| compound | space group | system | functional | remark | result |
|---|---|---|---|---|---|
| Pd3 Pt2 Zn2 | - | slab cut parallel to the (100) plane, ≈13-Å-thick layer with the outermost Pd substituted by Ni, indices in the ordered crystal's lattice basis | vdW-DF-cx | doubtful: the average over energy may be far from the value at the Fermi level itself, and can even change the other way | density of states within about 0.2 eV of the Fermi level 0.866 states/eV per atom |
| Al3 Ir1 | No. 194 | In<sub>Ir</sub>, dopant: In, 25% | DFT-PBEsol | - | density of states within about 0.4 eV of the Fermi level 0.226 states/eV per atom |
| H6Cu3ZnO6Cl2 | P-3m1 | Cr substituting for Cu, 1 in 6 | DFT-r2SCAN | doubtful | largest spin moment on one atom 2.586 μB |
| Co1 Rh4 | No. 139 | - | PBEsol+DMFT | - | calculated band gap 0.0 eV |
| Ge3 Ni1 Pt2 Ti3 | No. 156 | - | DFT-r2SCAN | - | mean electron mass 1.97 electron masses |
| Bi1 Sb1 Sc2 | No. 57 | - | N12 | doubtful: it includes the strain energy of another functional's geometry | energy of formation -0.7 eV per atom |
| rhombohedral NaN<sub>3</sub> | - | O<sub>N</sub> (4-fold site), 1 out of 39 | DFT-PBEsol | doubtful: the cell's symmetry or starting geometry may have kept it from a lower structure | substitution energy 0.9 eV |
| Co4 Pt5 Zn1 | No. 123 | - | DFT-r2SCAN | - | volume 14 Å³ per atom |